Crystal  Theory  Remark  Result
reaction Rh(C2H4)2(Cp)* → Rh(C2H4)(Cp)* + C2H4* on Rh(111)  harmonic transition-state theory on r2SCAN+rVV10//rev-vdW-DF2  the same calculation in rev-vdW-DF2 missed its lab check on barriers; a lower path, on which other bonds change too, may exist; the slab's lower magnetic state isn't used  log10 of the forward rate constant in s⁻¹ (200 °C) -3.0; log10 of the forward rate constant in s⁻¹ (300 °C) -0.2; log10 of the forward rate constant in s⁻¹ (400 °C) 1.8; log10 of the backward rate constant in s⁻¹ (300 °C, per site at unit coverages) -16.8; log10 of the reaction probability per collision from the gas (300 °C) -2.2
surface reaction Ru(PF₂)(PF₃)₂_ads → Ru(PF₂)(PF₃)_ads + PF₃_ads over Ru(0001)  harmonic transition-state theory on rev-vdW-DF2  this method missed its lab check on barriers; an earlier saddle may be higher  log10 of the forward rate constant in s⁻¹ (200 °C) 8.9; log10 of the forward rate constant in s⁻¹ (300 °C) 9.5; log10 of the forward rate constant in s⁻¹ (400 °C) 10.0; log10 of the backward rate constant in s⁻¹ (300 °C, per site at unit coverages) 7.3